Computed values

r2SCAN+rVV10 predicts that orthorhombic La4SbP2O (Cmcm) has a density of states at the Fermi energy of 0.42 per eV per atom.